Simulation summary

r²SCAN+rVV10 predicts that Cl8 Li2 Np1 Y1 [P2/m, #10] has a m*<sub>h</sub> (∥ [101]) of 1.9 m₀.
r²SCAN+rVV10 predicts that CdAl2Te2Se2 [P1] has a hole effective mass at 19° from [1−11] of 0.46 m₀, an effective hole mass along a direction 16° from the a axis of 2.3 m₀ and a hole effective mass at 20° from [011] of 2.7 m₀.
r²SCAN+rVV10 gives I2 N2 Pb1 [C2/m, #12] an a-axis hole effective mass of 1.2 m₀, a hole effective mass along the b axis of 1.5 m₀ and a m<sub>h</sub>* (∥ c) of 35 m₀.
r²SCAN gives As1 Rh1 Sb1 [P2<sub>1</sub>/c, #14] a hole effective mass at 4 degrees from the crystallographic c direction of 0.26 m₀, a hole effective mass along the b axis of 0.38 m₀ and a m<sub>h</sub>* (4° from a*) of 1.1 m₀.
r²SCAN+rVV10 gives RbCrP2SeS6 [C2] a hole effective mass along the b axis of 3.0 m₀, an effective hole mass along a direction 2° from the a axis of 3.1 m₀ and a hole effective mass at 2 degrees from the direction perpendicular to the ab plane of 30 m₀.
r²SCAN gives K1 Li1 Na1 P1 S4 [I-4, #82] an in-plane (ab) hole effective mass of 2.7 m₀ and a m<sub>h</sub>* (∥ c) of 1.8 m₀.
r²SCAN gives Bi1 Ca2 H1 [P4/nmm, #129] an in-plane (ab) hole effective mass of 0.87 m₀ and a m<sub>h</sub>* (∥ c) of 0.18 m₀.
r²SCAN+U gives B6 Ba7 Mn1 O18 [R-3, #148] an in-plane (ab) hole effective mass of 9.2 m₀ and a m<sub>h</sub>* (∥ c) of 6.0 m₀.
r²SCAN+U predicts that Mo1 O12 Rb2 U3 [C2/m, #12] has a hole effective mass at 10 degrees from the direction perpendicular to the ab plane of 1.4 m₀, an effective hole mass along a direction 10° from the a axis of 1.9 m₀ and a hole effective mass along the b axis of 3.5 m₀.
r²SCAN+U gives Na2Ni(PO4)F [P21/c] a m<sub>h</sub>* (10° from a*) of 3.7 m₀, a hole effective mass at 10 degrees from the crystallographic c direction of 8.2 m₀ and a hole effective mass along the b axis of 9.0 m₀.
r²SCAN+U+rVV10 predicts that C<sub>14</sub>H<sub>26</sub>CoO<sub>20</sub>S<sub>2</sub> [P-1, #2] has a hole effective mass at 15° from the normal to the ac plane of 2.6 m₀ and an effective hole mass along a direction 15° from the a axis of 9.3 m₀.
r²SCAN predicts that strontium orthogermanate [Pna2<sub>1</sub>, #33] has a hole effective mass along the b axis of 2.9 m₀.
r²SCAN+rVV10 predicts that Rb3Ge2Br7 [P21/c] has an effective hole mass along a direction 4° from the a axis of 2.8 m₀, a hole effective mass at 4 degrees from the direction perpendicular to the ab plane of 3.9 m₀ and a hole effective mass along the b axis of 4.1 m₀.
r²SCAN+rVV10 predicts that Au1 Hg1 K1 Se2 [P2/c, #13] has a m<sub>h</sub>* normal to the bc plane of 0.55 m₀, a hole effective mass along the b axis of 0.67 m₀ and a m<sub>h</sub>* (∥ c) of 1.1 m₀.
r²SCAN gives yttrium zirconate [C2/m, #12] a hole effective mass at 11° from [10−1] of 1.6 m₀, a hole effective mass along the b axis of 2.8 m₀ and a hole effective mass at 2° from [101] of 4.9 m₀.
r²SCAN gives NaTlMg2Cl8 [P2/m] a hole effective mass at 14° from [101] of 2.5 m₀, a hole effective mass at 11° from [10−1] of 7.5 m₀ and a hole effective mass along the b axis of 11 m₀.
r²SCAN gives Ga1 Nb3 O24 P6 [R3, #146] an in-plane (ab) hole effective mass of 11 m₀ and a m<sub>h</sub>* (∥ c) of 8.7 m₀.
r²SCAN predicts that Na2DyWO4(PO4) [Ibca] has a hole effective mass along the b axis of 9.6 m₀, an a-axis hole effective mass of 10 m₀ and a m<sub>h</sub>* (∥ c) of 21 m₀.
r²SCAN predicts that B1 H1 O3 Sr1 [P2<sub>1</sub>/c, #14] has a hole effective mass at 26° from [101] of 1.4 m₀, a hole effective mass along the b axis of 2.8 m₀ and a hole effective mass at 14° from [10−1] of 46 m₀.
r²SCAN+rVV10 predicts that Ba4 Cl2 P1 Sb1 [P2/m, #10] has a hole effective mass along the b axis of 0.45 m₀ and a m*<sub>h</sub> (∥ [101]) of 2.9 m₀.
r²SCAN+U+rVV10 predicts that Ca2 Cl8 Co1 Pb1 [P2/m, #10] has a hole effective mass at 4° from [10−1] of 0.77 m₀, a hole effective mass along the b axis of 1.3 m₀ and a hole effective mass at 7° from [101] of 7.7 m₀.
r²SCAN predicts that ScVCo2Sb2 [Pmn21] has an a-axis hole effective mass of 0.77 m₀ and a m<sub>h</sub>* (∥ c) of 1.5 m₀.
r²SCAN+rVV10 predicts that C26H22N4O4 [P-1] has a hole effective mass at 21° from [1−10] of 0.35 m₀ and a hole effective mass at 27° from [110] of 2.0 m₀.
r²SCAN predicts that Cs1 H8 La1 N4 [Cc, #9] has a hole effective mass along the b axis of 5.2 m₀, a m<sub>h</sub>* (14° from a*) of 7.3 m₀ and a hole effective mass at 14 degrees from the crystallographic c direction of 12 m₀.